{"formula": "a-Ga-Zn-O (cation ratio Ga:Zn = 1:5)", "case": "Zn atom (bonded to 4 O and 1 H; to 4 O without the defect; 2.02 Å from the defect) at interstitial H (charge -1; as H on metal; nearest metals Zn at 1.5 Å, Zn at 2.0 Å, Zn at 2.7 Å, Zn at 2.8 Å and Zn at 3.0 Å)", "xc": "r2SCAN meta-GGA", "remark": "not checked against measurements; a learned potential made the glass; usually not the lowest form at this charge; without the cell's charged background, about 0.2 eV higher per unit of positive charge; with the core hole its sign may differ", "Zn 1s binding energy shift in the initial-state approximation, relative to the Zn mean in the pristine film [eV]": 0.33, "Zn 1s binding energy shift in the initial-state approximation, relative to the same atom without the defect [eV]": 0.15}
{"formula": "cubic In2O3", "case": "substitutional Ag on the In site (AgIn), on In bonded to 6 O at 2.18 Å on average, magnetization 0 μB per cell at charge +2 and 1 μB per cell at charge +1", "xc": "HISS + one-dimensional multiphonon theory with HSE06 coupling", "remark": "a lower electronic state was found; the host also self-traps holes; the repulsion is overstated; such values missed their lab check badly, and real capture can be far faster", "direct MPE hole capture cross section at room temperature (initial charge +1) [cm²]": 1.5e-21}
{"formula": "cubic Y2O3", "case": "Hf–Al complex (HfY–AlY), charge 0, spin 1/2, on the Y site with 6 O at a mean 2.28 Å and the Y site with 6 O at a mean 2.28 Å, about C1 symmetry, nucleus: Hf with 6 O at 2.00 to 2.20 Å, part of the defect, 5.19 Å from the atom with the most spin", "xc": "HSE06 hybrid DFT", "remark": "hardly checked against measurements for such a metal; the isotropic part lacks core polarization", "¹⁷⁷Hf Fermi contact hyperfine interaction [MHz]": 13.3, "¹⁷⁷Hf anisotropic hyperfine parameter b (A∥ = a + 2b) [MHz]": 0.18}
{"formula": "first reaction intermediate formed when H3PO4 breaks the Si-N bond of SiF3-N(CH3)SiH3 (a model cluster for SiCN) in water", "case": "3 further explicit waters, etchant at 1 mol/L, associative path; at this point: adduct", "xc": "B3LYP-D4/C-PCM", "length of the Si–N bond to the leaving group [Å]": 1.717, "new Si–O bond length [Å]": 1.832, "angle subtended at the central atom by the added group and the leaving group [°]": 89}
{"formula": "originally bare (0001) face of alpha-Al2O3 with 7.3 oxygen atoms removed per square nanometer and 2 F put in place of each", "case": "1.37 nm² slab cell", "xc": "r²SCAN+rVV10", "remark": "a rebuilt layer, which a real surface needn't reach; from a provisional projection", "mean ICOHP of the intact Al–O back bonds before modification, for surface Al bonded to 2 F of the added atoms [eV]": -5.43, "final-state average ICOHP of the unbroken back bonds to O of surface Al atoms having 2 added F neighbours [eV]": -5.03}
{"formula": "4H-SiC", "sg": "P63mc", "case": "Al on Si's site next to P on Si's site, 4H polytype, charge 0, on the Si site with 4 C at 1.88 to 1.89 Å", "xc": "r2SCAN meta-GGA", "remark": "such values missed their lab check", "initial-state ΔE_B(Si 2p) w.r.t. perfect crystal (avg. of 2 atoms at r = 4.1 Å from defect center, lower-valued of 2 site types at this r) [eV]": -0.19, "initial-state Si 2p core-level binding energy shift relative to the pristine crystal for an atom 4.1 Å from the defect center (higher value of 2 inequivalent site types at that distance) [eV]": 0.19, "ΔE_B(Si 2p) w.r.t. perfect bulk (initial-state approx., 1 atom, 4.6 Å from defect center) [eV]": -0.19}
{"formula": "Ir_Ru in the first atomic plane of stepped Ru(10-15)", "xc": "r²SCAN+rVV10 on rescaled rev-vdW-DF2 geometries", "remark": "the same calculation in rev-vdW-DF2 missed its lab check on pure metals", "formation energy of substitutional Ir on the Ru site (referenced to the elemental solids) [eV]": -0.33, "segregation energy relative to the equivalent site 3.9 Å below the surface (negative if this site is favored) [eV]": -0.11}
{"formula": "an O vacancy near the interface of Al2O3 on In-terminated InP(001)", "case": "0.1 Å into the amorphous Al2O3 from interface 1, the upper cation-terminated (001) face of InP against Al2O3, at a site bonded to 1 Al + 2 In", "xc": "HISS", "remark": "one site in one model; includes a wider rearrangement of the stack; not converged with the cell's size; a lower structure may be missing; the same calculation in HSE06 missed its lab check", "spacing of the (q/q−1) and (q+1/q) charge transition levels, U_eff = ε(q/q−1) − ε(q+1/q), at q = +1 [eV]": -0.38}
{"formula": "gas-phase dissociation LaPhCl2⁻ (rearranged) → LaPhCl⁻ (rearranged) + Cl", "xc": "ωB97M-V//ωB97X-D3(BJ)", "remark": "not checked against measurements", "energy change on dissociation at 0 K [eV]": 5.52}
{"formula": "pristine NiSi(010) in the Pnma setting with b as the smallest lattice parameter", "case": "surface Si atom (bonded to 4 Ni and Si, and to C of the adsorbate; level with the adsorbate-free surface's top heavy atom; one of 2 alike) beside intact adsorbed pyrrole, surface coverage 0.89 nm⁻²", "xc": "r²SCAN+rVV10", "remark": "the thin slab distorts; the surface is metastable, as it has a lower form", "minimum Si–Ni bond length [Å]": 2.26, "longest Si-Ni bond distance [Å]": 2.40, "bond length d(Si-Si) [Å]": 2.48, "Si–C bond length to the adsorbate [Å]": 1.93}
{"formula": "β-Si3N4(0001) with NH2 and NH coverages of 6.0 and 6.0 nm⁻²", "case": "band of the Si-N stretch of NH2 bonded to Hf and Si (the lower in wavenumber of 2 such; one mode per cell) at the reacting site after the step N-H* + N-Hf(NH2)3* → (N)2Hf(NH2)2* + NH3 (earlier: HfCl4 binds at N-H and loses Cl as HCl, then NH3 replaces the grafted group's Cl with NH2, releasing HCl (three times)), 1.5 nm² per periodic cell", "xc": "GGA-PBEsol", "remark": "not checked against measurements; the product may have lower forms", "infrared intensity I_⊥ (per cell, field perpendicular to the surface plane) [km/mol]": 29}
{"formula": "aqueous [TeO(C6H5O7)(OH)3]²⁻", "case": "octahedral, singlet, ligand bound by 1 alcohol O and 1 carboxyl O, protonated at carboxyl O; ligand, in any protonation state: citrate", "xc": "ωB97M-V/SMD//B3LYP-D4 with no outer waters", "IAO charge on Te [e]": 2.78, "IAO charge on the citrate ligand [e]": -2.22, "IAO-derived charge on the oxo (=O) ligand [e]": -1.07, "mean partial charge per coordinated hydroxide in the intrinsic atomic orbital basis [e]": -0.50, "IAO partial charge of the most positively charged hydrogen atom [e]": 0.415}
{"formula": "wurtzite Al0.67Sc0.33N(0001) capacitor with short-circuited Pt(111) electrodes", "case": "8 cation planes thick, ordered alloy (minority cations in zigzag chains), epitaxially strained fcc Pt, ideally abrupt interfaces, single polar domain, Ti as the top electrode's first atomic plane, P down, away from the top interface", "xc": "TASK on r²SCAN+rVV10 geometries", "remark": "not checked against measurements; an electrode reconstructed", "n-type barrier-height shift at the top interface compared with the unmodified one [eV]": -1.63}
{"formula": "a-InGaZnO4 with 6.9 surface OH sites per nm²", "case": "band of the Al-O stretch of O bonded to Al, In and Zn (mixed with the Zn-O stretch of O bonded to Al, In and Zn; the higher in wavenumber of 2 such; one mode per cell) at the reacting site after the step O-H* + O-AlCl2* → (O)2AlCl* + HCl (earlier: AlCl3 monomer binds at O-H and loses Cl as HCl), 1.2 nm² per periodic cell", "xc": "r²SCAN+rVV10", "remark": "one small patch, and a learned potential made the glass; other bonds also changed, which the equation doesn't show; the product may have lower forms", "mean internuclear distance r of the bonds taking part in the stretch [Å]": 1.802, "interatomic force constant along the bond axis, from the Cartesian Hessian [eV/Å²]": 11.4, "participation of the named motion in the band [%]": 42}
{"formula": "rock-salt MgO", "case": "H–Ti complex (H_i–Ti_Mg), charge -1, spin 1, about C3v symmetry, nucleus: O with 6 Mg at 2.09 to 2.12 Å, 3.61 Å from the atom with the most spin, mean of 3 alike", "xc": "DD-PBE0 on HSE06 geometries", "a_iso(¹⁷O) [MHz]": -0.16, "uniaxial hyperfine constant b of the oxygen-17 nucleus (A∥ = a + 2b) [MHz]": -0.30, "quadrupolar coupling constant χ of oxygen-17 [MHz]": 0.12, "integrated spin magnetization in the atom's Voronoi volume [electrons]": 0.002}
{"formula": "amorphous In-Ga-Zn oxide (In:Ga:Zn = 1:3:2)", "case": "O atom (bonded to 2 In and 1 Ga; 3.39 Å from the defect) at an O vacancy (charge +2; the missing O was bonded to 1 In, 1 Ga and 2 Zn; nearest metals Ga at 2.0 Å, Zn at 2.1 Å, Zn at 2.5 Å, In at 2.7 Å and Ga at 3.5 Å)", "xc": "LAK on r²SCAN geometries", "remark": "such values missed their lab check; a learned potential made the glass; includes a lasting rearrangement of the glass; the sign means little, as η is near 1", "C_Q(¹⁷O) [MHz]": 4.18}
{"formula": "perovskite CaTiO3 with 1 La for Ca and 1 Li for Ca in 8 formula units", "case": "lowest arrangement found, stress-free, space group Pm, pseudocubic axes a ≤ b ≤ c", "xc": "GGA-PBEsol", "remark": "not checked against measurements; the perovskite cell's tilts and polarity may come from its cation order; the cell is polar, so this may be a frozen ferroelectric's response; includes local shifts around the defects", "P_ionic from formal oxidation states [μC cm⁻²]": 21.3}
{"formula": "a-In-Ga-O (cation ratio In:Ga = 3:1)", "case": "In atom (bonded to 6 O at 2.14 to 2.40 Å), non-defective cell, melt-quench realization 5", "xc": "LAK on r²SCAN geometries", "remark": "such values missed their lab check, which had only other elements; a learned potential made the glass", "¹¹⁵In quadrupolar coupling constant C_Q [MHz]": 74}
{"formula": "As dangling bond (backed by two Ga and one In) with added OH near the interface of Al2O3 on In0.5Ga0.5As(110)", "case": "d = 0.6 Å into In0.5Ga0.5As, measured from interface 1 (Al2O3 on the upper (110) face of In0.5Ga0.5As)", "xc": "HISS", "remark": "one site in one model; shallow levels aren't counted; a lower structure may be missing; the passivant doesn't stay bonded at the defect; the defect moves or rebonds away from this site; its depth differs with its charge", "equilibrium charge state with E_F = E_VBM of In0.5Ga0.5As [e]": -1, "stable charge q at the In0.5Ga0.5As conduction-band edge Fermi level position [e]": -2}
{"formula": "Al(CH3)2Cl adsorbed on Al-terminated RuAl(100) precovered with 2.5 Me-amd per nm²", "case": "1.61 nm² cell, Me-amd: N,N'-dimethylacetamidinate", "xc": "rev-vdW-DF2", "Bader charge on the adsorbate (net) [e]": -0.42, "ΔWF on adsorption [eV]": 0.33, "maximum harmonic vibrational wavenumber of the adsorbate [cm^-1]": 3021}
{"formula": "single Ti atom adsorbed on Mo(110) precovered with a (2×1) half monolayer of O in threefold hollows", "case": "any adsorbate–surface reaction included", "xc": "r²SCAN+rVV10", "remark": "this method missed its lab check; it reacts with the surface, and a lower structure may well be missing", "adatom binding energy E_b, free-atom reference (positive = bound) [eV]": 5.05}
{"formula": "a-Ga-Zn-O (cation ratio Ga:Zn = 2:1)", "case": "O atom (bonded to 2 Ga and 1 Zn at 1.82 to 2.00 Å), non-defective cell, melt-quench realization 6", "xc": "r²SCAN with semicore states", "remark": "such values missed their lab check; a learned potential made the glass", "C_Q(¹⁷O) [MHz]": 5.37}
{"formula": "aqueous conversion of [Mo(HPO4)(H2O)5]⁺ (octahedral, quartet, ligand bound by 1 phosphoryl O, protonated at phosphoryl O) to [Mo(H2PO4)(OH)(H2O)4]⁺ (octahedral, quartet, ligand bound by 1 phosphoryl O, protonated at phosphoryl O ×2)", "case": "balanced by liquid water; ligand, in any protonation state: phosphate", "xc": "r²SCAN-D4/SMD//B3LYP-D4 with no outer waters", "remark": "not checked against measurements", "change in standard Gibbs free energy at 25 °C [kJ/mol]": -0.9}
{"formula": "α-cristobalite SiO2(101) with OSi(CH3)3 and OH surface densities of 2.4 and 2.4 nm⁻², respectively", "case": "band of the O-H stretch of OH bonded to Si (one mode per cell) at the reacting site before the step O-H* + SiMe3(NMe2) → O-SiMe3* + HNMe2, 1.6 nm² per periodic cell", "xc": "rev-vdW-DF2", "remark": "one of several forms of this termination", "mean internuclear distance r of the bonds taking part in the stretch [Å]": 0.974}
{"formula": "Co in fcc Cu (at the Σ3 (112)[1-10] STGB)", "case": "substitutional solute on the Cu site, 1.6 atoms nm⁻²", "xc": "GGA-PBEsol", "remark": "the solute's site lies off the boundary plane", "cobalt solute magnetic moment [Bohr magnetons]": 1.30}
{"formula": "cubic GaP", "case": "vacancy–O complex (VGa–OP), charge -1, spin 1/2, about C1 symmetry, nucleus: P with 3 Ga at 2.32 to 2.36 Å, 3.44 Å from the atom with the most spin", "xc": "r²SCAN on HSE06 geometries", "integrated spin magnetization in the atom's Voronoi volume [electrons]": 0.270}
{"formula": "nitrogen vacancy near the HfO2/GaN(0001) interface", "case": "3.5 Å into the GaN from interface 2 (N-face (000-1) GaN against HfO2), site bonded to 4 Ga", "xc": "HSE06 hybrid DFT", "remark": "one site in one model; this method missed its lab check", "trap energy E_T − E_V for the +1/-1 transition, with respect to the a-HfO2 valence band [eV]": 3.80, "trap depth below the conduction band of amorphous HfO2, +1/-1 transition [eV]": 1.75}
{"formula": "a-In-Ga-O (cation ratio In:Ga = 1:2)", "case": "O atom (bonded to 1 In and 3 Ga at 1.90 to 2.54 Å), non-defective cell, melt-quench realization 6", "xc": "LAK on r²SCAN geometries", "remark": "such values missed their lab check; a learned potential made the glass", "C_Q(¹⁷O) [MHz]": 2.75}
{"formula": "a-In-Ga-O (cation ratio In:Ga = 1:5)", "case": "O atom (bonded to 3 Ga; 2.56 Å from the defect) at an O vacancy holding one H (charge -1; as H on metal; the missing O was bonded to 3 Ga; nearest metals Ga at 1.8 Å, Ga at 1.8 Å, Ga at 2.0 Å, Ga at 3.3 Å and Ga at 3.6 Å)", "xc": "HSE06 on r²SCAN geometries", "remark": "such values missed their lab check; a learned potential made the glass; metals trap two of the electrons, and in HSE06 such forms are almost never as stable as charge +1", "C_Q(¹⁷O) [MHz]": 5.79}
{"formula": "monoclinic ZrO2", "sg": "#14", "case": "C–Al complex (CO–AlZr), C1-symmetric defect at the 3-fold O site, q = +2", "xc": "PBEsol at r²SCAN's lattice", "average C–O bond length over 2 bonds to the defect C [Å]": 1.359, "average Al–O bond length over 3 bonds to the defect Al [Å]": 1.876}
{"formula": "initially unpassivated niobium (110) surface with iodine adsorbed to an areal density of 3.3 atoms/nm²", "case": "reaction 1/2 I2(g) → I(surface), 0.92 nm² slab cell", "xc": "RPBE//r²SCAN+rVV10", "remark": "r2SCAN+rVV10 missed its lab check", "coverage-averaged reaction energy, 0 → this coverage [eV]": -2.41, "mean energy of reaction for raising the coverage from 1.1 per nm² to this value [eV]": -2.40}
{"formula": "H penetration into W(100)", "case": "H at 1.2 at./nm², from its strongest binding site on the surface to its strongest within 2.15 Å below it, uncorrected for tunneling", "xc": "RPBE + harmonic transition-state theory on rescaled rev-vdW-DF2 geometries and vibrations", "remark": "the same calculation in rev-vdW-DF2 missed its lab check", "log₁₀(k/s⁻¹) at 200 °C": -5.6, "log₁₀(k/s⁻¹) at 300 °C": -2.3, "log₁₀(k/s⁻¹) at 400 °C": 0.0}